Calculated properties

Within ωB97M-V/SMD//B3LYP-D4, H3PO4-assisted hydrolysis of the Si–N bond in the silicon nitride cluster model Si(NH2)3-NHSiF3 in aqueous solution (with 3 extra explicit water molecules and 1 M etchant, via an associative route) (remark: this method missed its lab check; probably overstates the barrier, as another protonated group would leave first; ωB97M-V's Si-N barriers are far below those from measured etch rates) is found to have a gas-phase electronic part of the Gibbs energy barrier at 25 °C of 207.4 kJ/mol, a continuum solvation part of the Gibbs energy barrier at 25 °C of -67.8 kJ/mol, a zero-point part of the Gibbs energy barrier at 25 °C of -17.8 kJ/mol, a thermal enthalpy part of the Gibbs energy barrier at 25 °C of 1.8 kJ/mol and an entropic (-TΔS) part of the Gibbs energy barrier at 25 °C of -5.7 kJ/mol.

Within DFT (r2SCAN), Pt on Hf's site in HfZrO4 in Pc (net spin 1 μB at charge -1 and 0 μB at charge -2, in a metastable form at charge -2) (remark: such energies were too low in their lab check) is found to have a vertical emission energy if radiative (electron capture at charge -1) of 0.73 eV and a vertical photoionization energy (electron release from charge -2) of 3.39 eV.

HfO2:Y,Ti (P21/c monoclinic), Y on 12.5% and Ti on 6.25% of cation sites, compensating vacancies on 3.12% of O sites (0 GPa, Hf26Y4Ti2O62 quasirandom supercell, single configuration) was studied in r2SCAN+rVV10 (remark: not checked against measurements), where its shortest edge of the pseudocubic cell equals 5.136 Å, its middle edge of the pseudocubic cell equals 5.204 Å and its longest edge of the pseudocubic cell equals 5.258 Å.

Within r2SCAN+rVV10//rev-vdW-DF2, CH2CC(a) → CHCC(a) + H(a) on the Al-terminated (100) face of RuAl (remark: the same calculation in rev-vdW-DF2 missed its lab check) is found to have an activation barrier from the adsorbed reactant of 1.24 eV.

ScZn2 in #194 (r2SCAN-relaxed structure) was studied in HSE06 + Boltzmann transport with a constant mean free path (remark: not checked against measurements), where its transverse orbital magnetoresistance Δρ/ρ (averaged over three axes, with field times mean free path at 100 T nm) equals 4.4 %, its transverse orbital magnetoresistance Δρ/ρ (averaged over three axes, with field times mean free path at 1000 T nm) equals 79 %, its longitudinal orbital magnetoresistance Δρ/ρ (averaged over three axes, with field times mean free path at 100 T nm) equals 2.2 % and its longitudinal orbital magnetoresistance Δρ/ρ (averaged over three axes, with field times mean free path at 1000 T nm) equals 30 %.

Within transition-state theory on r2SCAN on r2SCAN+rVV10 geometries, one HCl molecule in amorphous silicon oxycarbide with 9% C and no H (modelled as Si42C10O64) (remark: not checked against measurements; the glass is a bond-switching model; for the intact gas, which may also react with the glass; uncertain by an order of magnitude or more; a real film may be far more permeable; in some cells the top is approximate, as no saddle converged) is found to have a log10 of the permeability in mol/(m s Pa) (dilute gas, 200 °C, median over 5 cells) of -26.2, a log10 of the permeability in mol/(m s Pa) (dilute gas, 400 °C, median over 5 cells) of -23.1 and a log10 of the permeability in mol/(m s Pa) (dilute gas, 900 °C, median over 5 cells) of -19.9.

Within RPBE on r2SCAN geometries, W_Cu at the unstable stacking fault along the 1/6[11-2] slip path on (111) in Cu (copper) in #225 (remark: not checked against measurements) is found to have a segregation energy (on the site nearest the fault plane, negative if bound) of 0.023 eV and a segregation energy (on the lowest site near the fault, negative if bound) of -0.002 eV.

the gas-phase dissociative ionization e⁻ + SbMe2(NHMe) → SbMe2⁺ + NHMe + 2 e⁻ was studied in PBE0-D3(BJ)//ωB97X-D3(BJ) (remark: not checked against measurements), where its thermochemical threshold energy at 0 K equals 9.89 eV.

Li and In co-doped wurtzite ZnO (16.7% and 16.7% of cation sites, respectively) (cell and ions relaxed to zero stress, one Zn32Li8In8O48 SQS cell, single ferroelectric domain) was studied in DFT (r2SCAN) (remark: not checked against measurements), where its elastic constant C11 equals 163 GPa, its elastic constant C12 equals 98 GPa, its elastic constant C13 equals 87 GPa, its elastic constant C33 equals 123 GPa and its elastic constant C44 equals 36 GPa.

orthorhombic WO2 in Pnma was studied in optB88-vdW//rev-vdW-DF2 (remark: not checked against measurements), where its harmonic free energy of formation at 200 °C (from solid W and O2 gas at 1 bar) equals -1.855 eV/atom, its harmonic free energy of formation at 300 °C (from solid W and O2 gas at 1 bar) equals -1.792 eV/atom and its harmonic free energy of formation at 400 °C (from solid W and O2 gas at 1 bar) equals -1.729 eV/atom.

gaseous SnOCl2 (name: dichlorooxotin) was studied in r2SCAN-D4//ωB97X-D3(BJ) (remark: not checked against measurements), where its vertical ionization energy equals 10.26 eV, its adiabatic ionization energy equals 9.84 eV, its vertical electron affinity equals 1.67 eV, its adiabatic electron affinity equals 3.13 eV and its anion vertical detachment energy equals 3.99 eV.

Within r2SCAN+rVV10, SiH3(NiPr2) adsorbed on bare NiAl(110) (coverage 1.08 per nm², intact) (remark: this method missed its lab check; partly dissociated, with a bond stretched by over 18%) is found to have an adsorption energy (negative if bound) of -1.66 eV.